When a Si vacancy near the SiO$_2$/4H-SiC(0001) and (000-1) interfaces (0.7 Å into the 4H-SiC from interface 1, the Si face, (0001), of 4H-SiC against SiO2, at a site bonded to 3 C + 1 O) is calculated with TASK (remark: one site in one model; the defect moves or rebonds away from this site; includes a wider rearrangement of the stack; the same calculation in HSE06 missed its lab check), the trap energy E$_T$ − E$_V$ for the +2/+1 transition, with E$_V$ of 4H-SiC is 0.52 eV and the trap energy E$_T$ − E$_V$ for the +1/0 transition, with E$_V$ of 4H-SiC is 1.98 eV.